Computed values

| formula | symmetry | system | method | remark | energy of substitution [eV] |
|---|---|---|---|---|---|
| Ba$_{3}$O$_{9}$Sn$_{2}$Ti | P$\bar{3}$m1 | Ga$_{Sn}$ defect, substitution level 1/4 | MACE-MPA-0+D3(BJ) (machine-learned potential) | - | 1.02 |
| AlCo$_{2}$GaIr$_{2}$Ti$_{2}$ | P$\bar{4}$m2 | Mn$_{Ti}$ defect (site 1 of 2), substitution level 1/8 | SevenNet-l3i5 (machine-learned potential) | doubtful: it relaxed to a cell whose proportions differ from the given one's by over 8% | 1.13 |
| rhombohedral trinickel carbide | - | Re$_{Ni}$ defect, substitution level 1/24 | r²SCAN | - | 0.76 |
| Hg$_{2}$SeTe$_{5}$Zn$_{4}$ | Cm | Al$_{Hg}$ defect (next to 2 Se and 2 Te), substitution level 1/6 | mBEEF | doubtful: it includes the strain energy of another functional's geometry | -0.29 |
| Al$_{3}$As$_{2}$InP$_{2}$ | P1 | Sb$_{P}$ defect (next to 3 Al and 1 In), substitution level 1/12 | PBEsol+D3(BJ) | doubtful: it includes the strain energy of another functional's geometry | 0.95 |
| Mo$_{2}$SSe$_{2}$Te | - | Sb$_{Se}$ defect (site 2 of 2) in a sheet, substitution level 1/12 | LDA | doubtful: it includes the strain energy of another functional's geometry | 1.94 |
| In2Ga3P2As3 | Cm | Ge substituting for In (next to 3 As and 1 P), 1 in 6 | r2SCAN+rVV10 | doubtful: it includes the strain energy of another functional's geometry | 1.15 |
| NbNi$_{5}$Sn$_{5}$Zr$_{4}$ | R3m | Al$_{Sn}$ defect (site 5 of 5), substitution level 1/15 | PET-MAD-S 1.6 (machine-learned potential) | - | 0.28 |
| FeSi (iron monosilicide) | Pm$\bar{3}$m | Bi$_{Si}$ defect, substitution level 1/16 | r2SCAN+SOC | - | 6.74 |
| Al$_{3}$Ru$_{2}$ | I4/mmm | W$_{Ru}$ defect, substitution level 1/10 | GGA-PBEsol | - | 2.23 |
| Fe$_{3}$Al (triiron aluminide) | Fm$\bar{3}$m | Cu$_{Fe}$ defect (next to 8 Fe), substitution level 1/24 | GGA-PBEsol | - | 0.56 |
| LaPS | Pnma | Si substituting for P, 1 in 8 | PBEsol+D3 | doubtful: it includes the strain energy of another functional's geometry | 1.10 |
| Al$_{3}$Au$_{4}$La$_{2}$Si | P$\bar{4}$m2 | Zn$_{Au}$ defect (site 1 of 3), substitution level 1/16 | r2SCAN+D3(BJ)-ATM+SOC | doubtful: it includes the strain energy of another functional's geometry | 0.64 |
| Ag$_{2}$BeSnTe$_{4}$ | I$\bar{4}$2m | Pb$_{Ag}$ defect, substitution level 1/8 | LDA | doubtful: it includes the strain energy of another functional's geometry | 0.57 |
| MnPd$_{6}$Sc | P4/mmm | Cu$_{Mn}$ defect, substitution level 1/4 | GGA-PBEsol | - | 0.63 |
| Mg$_{4}$Pt$_{2}$Y | P4$_{2}$/mnm | In$_{Mg}$ defect, substitution level 1/32 | HSE06 | - | -0.20 |